Ta11NbSe48I4 in P2 by DFT-PBEsol => E_f -0.56 eV/atom
Y₂Pt₄AgAl₃ in No. 115 by DFT-PBEsol => E_f -0.96 eV/atom
MgTiIrGa in No. 216 by DFT (LDA) (remark: doubtful: it includes the strain energy of another functional's geometry) => E_f -0.60 eV/atom
LaIrGeN in P4/nmm by DFT-HSE06 (remark: doubtful: it includes the strain energy of another functional's geometry) => E_f -1.01 eV/atom
BiSb₅Se₄S₂Te₃ in No. 1 by r2SCAN+D3(BJ) => E_f -0.22 eV/atom
Ti4CrN5 in R-3m by DFT (LDA) (remark: doubtful: it includes the strain energy of another functional's geometry) => E_f -1.85 eV/atom
Mg2SeTe in R-3m by DFT-HSE06 => E_f -1.16 eV/atom
Cs3Ag3As2 in R-3m by DFT-HSE06 => E_f -0.42 eV/atom
Hf₂PdCu₂ in No. 127 by vdW-DF3-opt2 (remark: doubtful: it includes the strain energy of another functional's geometry) => E_f -0.35 eV/atom
Mg₃Y₃PdCuGa in No. 174 by vdW-DF-cx (remark: doubtful: it includes the strain energy of another functional's geometry) => E_f -0.47 eV/atom
Cu₆BiSbSe₈ in No. 38 by DFT-PBEsol => E_f -0.12 eV/atom
La2Pt2SiGe3 in Amm2 by PET-MAD-S 1.6 (machine-learned potential) => E_f -1.00 eV/atom
CPb₃ in No. 59 by DFT-HSE06 (remark: doubtful: it includes the strain energy of another functional's geometry) => E_f 0.91 eV/atom
Mg2ZnCdSSe3 in Cm by MS1 (remark: doubtful: it includes the strain energy of another functional's geometry) => E_f -1.04 eV/atom
CaMnCl₄ in No. 10 by DFT (LDA) (remark: doubtful: it includes the strain energy of another functional's geometry) => E_f -1.91 eV/atom
Ba₄SbAs₃ in No. 1 by rMS-RPBEl (remark: doubtful: it includes the strain energy of another functional's geometry) => E_f -1.04 eV/atom
Mg₄YPt₂ in No. 136 by DFT-r2SCAN => E_f -0.72 eV/atom
Hf4NbZn5 in P4/mmm by optB88-vdW (remark: doubtful: it includes the strain energy of another functional's geometry) => E_f -0.13 eV/atom
SnHg₃Se₄ in No. 121 by DFT-r2SCAN => E_f -0.20 eV/atom
Mn₄Al₃Zn in No. 139 by SOGGA (remark: doubtful: it includes the strain energy of another functional's geometry) => E_f -0.13 eV/atom
Ti₃Co₅Al₂ in No. 123 by SevenNet-0 (machine-learned potential) => E_f -0.56 eV/atom
Fr₂Na₃LiP₂ in No. 6 by DFT-r2SCAN => E_f -0.42 eV/atom
6R-CaSi2 in R-3m by MACE-MPA-0 (machine-learned potential) => E_f -0.39 eV/atom [experimental value: formation enthalpy = -151.04 kJ/mol, or -0.52181 eV/atom]
LaY₃Ru₄Pb₄Si₄ in No. 8 by DFT-r2SCAN => E_f -0.70 eV/atom